* Al7ScN8 (Cm), Nb at the Sc position (Nb_Sc), ordered alloy: r2SCAN (remark: the spin is unsure) Nb local moment for q = -1 (PAW sphere) 1.54 μB